DFT results

DFT (r2SCAN) gives SiO2 in P6222 (remark: doubtful: it includes the strain energy of another functional's geometry) a relative energy E_rel (reference: P1 structure) of -43.80 meV atom⁻¹.
PET-MAD-S 1.6 (machine-learned potential) gives AlSb in Cm (started as Cm) a relative energy E_rel (reference: P1 structure) of 0.00 meV atom⁻¹.
PBE+D3 gives rhombohedral potassium iodate in R3m (started as R3m) a relative energy E_rel (reference: P1 structure) of 4.66 meV atom⁻¹.
DFT (r2SCAN) predicts that ordered Ge0.125Si0.875 in P-43m (remark: doubtful: it includes the strain energy of another functional's geometry) has a relative energy E_rel (reference: P1 structure) of 0.28 meV atom⁻¹.
DFT-PBE gives ReO3-type tungsten(VI) oxide a relative energy E_rel (reference: P1 structure) of -7.14 meV atom⁻¹.